ferroelectric orthorhombic HfO2, complex formed by a La atom occupying a Hf lattice site and an O vacancy defect (LaHf–VO), S = 1/2 center of charge 0 and roughly C1 symmetry, on the O site coordinated by 3 Hf at 2.10 Å on average by DFT-HSE06 (remark: the electron may be partly the host's own) => total spin population on the Hf atoms 0.47 electrons, total spin population on the La atoms 0.21 electrons, total spin population on the O atoms 0.33 electrons
a layer of atomic O on the Ni/Si-terminated NiSi(010) surface, axes b < a < c, 5.2 O atoms/nm² by rev-vdW-DF2 (remark: this method missed its lab check on pure metals) => mean E_ads per O from H2O(g) with release of H2(g), negative for exothermic adsorption -1.21 eV
rutile TiO2 (No. 136), complex formed by a Mg atom occupying a Ti lattice site and interstitial H (Mg_{Ti}–H_{i}), charge 0, spin 1/2, about C1 symmetry, nucleus: Ti with 6 O at 1.84 to 2.09 Å, 2.09 Å from the atom with the most spin by DFT-HSE06 (remark: this charge is never the stable one) => ⁴⁷Ti Fermi contact term a_iso 3.49 MHz, A_dip(⁴⁷Ti) (A∥ = A_iso + 2A_dip) -0.17 MHz, nuclear quadrupole coupling constant CQ of ⁴⁷Ti -20.4 MHz, η_EFG 0.12, N↑ − N↓ in the atom's Voronoi cell -0.018 electrons, s-projected spin magnetization within the atom's PAW sphere -0.001 electrons
zinc blende GaP (No. 216), complex formed by a Zn atom occupying a Ga lattice site and a P vacancy defect (ZnGa–VP), charge +1, spin 1/2, about C3v symmetry, nucleus: P with 4 Ga at 2.32 to 2.39 Å, 2.32 Å from the atom with the most spin, mean of 3 alike by PBEsol on HSE06 geometries (remark: this charge is never the stable one; the isotropic part lacks core polarization; in a test radical the isotropic part was over 25% off the all-electron value) => isotropic ³¹P hyperfine coupling constant 5.19 MHz, anisotropic part of the ³¹P hyperfine tensor, (A∥ − a_iso)/2 7.60 MHz
gaseous InCl(AsH3), name: (arsine)chloroindium by G0W0@ωB97X-D3(BJ)//ωB97X-D3(BJ) (remark: not checked against measurements) => binding energy of occupied level 8 counted down from the HOMO, degenerate levels counted once 20.9 eV, binding energy of occupied level 9 counted down from the HOMO, degenerate levels counted once 23.2 eV, binding energy of occupied level 10 counted down from the HOMO, degenerate levels counted once 24.3 eV, binding energy of occupied level 11 counted down from the HOMO, degenerate levels counted once 24.6 eV
4H-SiC(11-20) + 11.2 HCl/nm² (adsorbed on the bare surface), 1.07 nm² supercell by r2SCAN+rVV10 (remark: a rebuilt layer, which a real surface needn't reach; this method missed its lab check on level shifts) => VBM of the upper half of the slab vs. vacuum -7.21 eV, lowest unoccupied state in the upper half of the slab, referenced to the vacuum level -3.79 eV
Pb2ZrTiO6 (lead zirconium titanium oxide) (No. 160), Rh atom occupying a Ti lattice site (RhTi) by DD-RSH-CAM (remark: less sure for a partly filled d or f shell; a charge may not be stable) => trap level Et − Ev (1+/0) 0.86 eV, trap depth Ec − Et (1+/0) 3.56 eV, trap level Et − Ev (0/1−) 1.01 eV, trap depth Ec − Et (0/1−) 3.41 eV
ScN (scandium nitride) (No. 225), tensile loading in the [110] direction, uniaxial stress state by HSE06 on r2SCAN geometries (remark: past the first instability in r2SCAN; on a coarse k-mesh that may miss the band edges) => bandgap at the r2SCAN peak stress 0.16 eV
bare GaAs(110), reaction TiCl4 → TiCl3* + Cl* (dissociative adsorption), 1.35 nm² cell by r2SCAN+rVV10 => r(Ti-As), bond formed, in the product geometry 2.46 angstrom, r(Cl-Ga), bond formed, in the product geometry 2.19 angstrom
first transition state in the aqueous cleavage of the Si-O bond of Si(CH3)2(OH)-OSi(OH)3 (a cluster model of a low-k organosilicate) by HF with HCl, 3 further explicit waters, etchant at 1 mol/L, its parts already together, associative path; at this point: Si-F forms and 2 H transfers by B3LYP-D4/C-PCM => d(Si–O) for the bond to the leaving group 1.649 angstrom, imaginary frequency magnitude 241 cm^-1, Si-F distance (forming bond) 2.141 angstrom, angle between the incoming and leaving groups at the reaction center 86 deg
HfSiO4 (No. 141), diffusion of the C_{O}-Vac_{O} complex, path: the lowest for long-range travel along one line, charge -2 by DD-r2SCAN (remark: a rival form or path lies close; not checked against measurements) => lowest eigenvalue of the saddle-point elastic dipole tensor relative to the orientation-averaged ground state (positive for lattice expansion) 6.8 eV, middle principal value of the elastic dipole difference between the transition state and the orientational average of the ground state, positive for expansion 10.1 eV, maximum eigenvalue of the elastic dipole difference P_saddle − ⟨Pgs⟩, with ⟨ ⟩ the average over orientations (positive = expansive) 21.0 eV
β-Si3N4(0001) with OH and NH coverages of 6.0 and 6.0 nm⁻², etch step (*N)2(*NH)Si(OH) + H2O(g) + H2O(g) → (*N)(*NH)Si(OH)2 + *NH + H2O(g) (H2O breaking the Si-N back bond (to *N), with a second H2O as the proton's relay), cell area 1.50 nm² by HSE06-D3(BJ)//r2SCAN+rVV10 with a ωB97M-V cluster correction (remark: not checked against measurements; a better way to the gas may need less; the surface is metastable, as it has a lower form) => energy required to desorb the volatile reaction product 0.43 eV
splitting of surface-bound SiBrI into surface-bound SiI and one bromine adatom on the molybdenum/silicon-terminated (110) face of tetragonal MoSi2 by harmonic transition-state theory on r2SCAN+rVV10//rev-vdW-DF2 (remark: the same calculation in rev-vdW-DF2 missed its lab check on barriers; no saddle, as the path falls straight to the products) => 200 °C forward rate constant, log10(k/s⁻¹) 12.7, 300 °C forward rate constant, log10(k/s⁻¹) 12.6, 400 °C forward rate constant, log10(k/s⁻¹) 12.6, log10 of the reverse rate coefficient in s⁻¹ per surface site at 300 °C, for unit coverages of the reacting species 10.2
(101)-oriented alpha-cristobalite SiO2 with 4.9 Q3 Si-OH surface sites per nm², band of the O-H stretch of weakly hydrogen-bonded OH bonded to Si (3 modes per cell) at the reacting site after the step O-SiMe3* + Si2Cl6 → O-Si(SiCl3)Cl2* + SiMe3Cl (earlier: SiMe3(NMe2) binds at O-H and loses NMe2 as HNMe2; SiCl3 = trichlorosilyl), 1.6 nm² surface cell by rev-vdW-DF2 (remark: such values missed their lab check in r2SCAN+rVV10; the product may have lower forms) => intensity-weighted ⟨ν̃_harm⟩ 3615 cm^-1
2H-AlN, complex formed by a Zn atom occupying an Al lattice site and an Al vacancy defect (ZnAl–VAl), μ_tot(q = +1) = 3 μB, μ_tot(q = 0) = 2 μB by DFT-HSE06 (remark: the same atoms are lower as another defect; the spin is unsure; may be a broken-symmetry spin state; such barriers missed their lab check, and real ones can be far lower) => classical hole capture barrier at charge 0 from the configuration coordinate diagram 0.00 eV, Marcus-theory energy barrier to hole capture, initial charge 0 0.01 eV
amorphous In-Ga-Zn oxide (In:Ga:Zn = 1:2:1), Ga atom (bonded to 6 O; 3.99 Å from the defect) at an O vacancy with one H 2.3 Å away (charge -1; as H on metal; the missing O was bonded to 1 In, 2 Ga and 1 Zn; the metals nearest to the vacant site are Ga at 1.6 Å, In at 1.7 Å, Ga at 2.5 Å, Zn at 2.6 Å and In at 3.7 Å) by HSE06 on r2SCAN geometries (remark: such values missed their lab check; a learned potential made the glass; metals trap two of the electrons, and in HSE06 such forms are almost never as stable as charge +1) => ⁷¹Ga C_Q 20.6 MHz
surface reaction Ta(CH3)3Cl2* → Ta(CH2)(CH3)2Cl2* + H* on silicon-terminated TaSi2(10-12) precovered with 6.5 CH3/nm², supercell area of 1.53 nm² by harmonic transition-state theory on RPBE//rev-vdW-DF2 (remark: the surface itself rearranges; the layer rearranges into a higher form than its reference, and a lower one may exist; a lower path, on which other bonds change too, may exist; may be too fast, as any rise to the separated fragments isn't counted) => log10(reaction probability per collision from the gas) at 300 °C, site blocking by the layer ignored -46.6
gaseous Ti(tBu)(OMe)3⁻, doublet, anion of: (tert-butyl)trimethoxotitanium by ωB97X-D3(BJ) => central atom–ligand distance d(Ti–C) 2.192 angstrom, min. Ti-O distance (centre to ligand) 1.903 angstrom, center-to-ligand d_max(Ti–O) 1.926 angstrom, smallest carbon–titanium–oxygen angle 104 deg, largest carbon–titanium–oxygen bond angle 110 deg, smallest oxygen–titanium–oxygen angle 107 deg
Mo2C (Pbcn), Si migration by the interstitial mechanism, axes a < c < b by optB86b-vdW on r2SCAN geometries (remark: not checked against measurements) => activation energy for migration in the [001] direction 1.47 eV, activation energy for migration within the (010) plane 2.41 eV, Em (3D) 2.53 eV, highest saddle-point energy along the Si diffusion path relative to bulk Si 4.98 eV
In-Ga-Zn oxide (amorphous, 5:1:6 metal atomic ratio), O atom (bonded to 1 In and 3 Zn; 2.89 Å from the defect) at an O vacancy holding one H (charge -1; as H on metal; the missing O was bonded to 1 In and 2 Zn; nearest metals Zn at 1.9 Å, Zn at 2.0 Å, In at 2.4 Å, In at 2.7 Å and Zn at 2.8 Å) by DFT-r2SCAN (remark: not checked against measurements; a learned potential made the glass; metals trap two of the electrons, and in HSE06 such forms are almost never as stable as charge +1; without the cell's charged background, about 0.2 eV higher per unit of positive charge; with the core hole its sign may differ) => O 1s BE shift (initial state only) vs. mean O BE of the defect-free film 0.21 eV, initial-state O 1s core-level binding energy shift relative to the same atom in the defect-free structure 0.09 eV
amorphous Mo2C with one Mo atom replaced by Si, averaged over sites by DFT-r2SCAN (remark: not checked against measurements; a learned potential made the glass; some hops differ from the host atom's; only 2 sites gave a value; sites were chosen for an easy hop of the host's atom) => activation energy offset from molybdenum self-diffusion by vacancy hopping (migration energy difference minus vacancy binding energy) -0.57 eV
oxygen vacancy (V_O) in the vicinity of the Al2SiO5/GaN(0001) interface, interface 1: Ga-polar GaN (0001) vs. amorphous Al2SiO5, site 3.3 Å inside the Al2SiO5, bonded to 2 Al + 1 Si by DFT-HSE06 (remark: one site in one model; one charge is only metastable; includes a wider rearrangement of the stack; not converged with the cell's size; a lower structure may be missing; this method missed its lab check) => +2/+1 trap level above the GaN valence band edge 4.44 eV, E_CBM(GaN) − ε(+2/+1) -1.23 eV, (+2/+1) charge transition level above the a-Al2SiO5 VBM 5.28 eV, thermodynamic transition level (+2/+1), energy below the conduction band minimum of amorphous Al2SiO5 0.44 eV
hydroxyl-terminated α-Al2O3(0001), 15.3 bridging OH per nm², reaction O-AlMe(OiPr)* + H2O → O-Al(OH)(OiPr)* + CH4 (co-reactant's ligand exchange; following O-H* + AlMe2(OiPr) → O-AlMe(OiPr)* + CH4; the grafted Al is bonded to one O and one OH of the surface), 1.37 nm² supercell by RPBE//r2SCAN+rVV10 (remark: not checked against measurements) => energy of reaction from isolated reactants to isolated products, at the best site identified -1.45 eV
Ni(111) clean surface, reaction SiMe3(NMe2) → SiMe3* + NMe2* (dissociative adsorption), 0.83 nm² supercell by rev-vdW-DF2//r2SCAN+rVV10 (remark: r2SCAN+rVV10 missed its lab check on barriers; a lower path may exist; other bonds change too; the saddle covers only part of the step; the saddle may be that of another motion) => ΔE‡ (from the adsorbed state) 0.97 eV, relative energy of the transition state (zero = separated reactants) 0.03 eV, reverse activation energy 0.94 eV, overall barrier height, largest energy difference between any state and a later, higher one 0.97 eV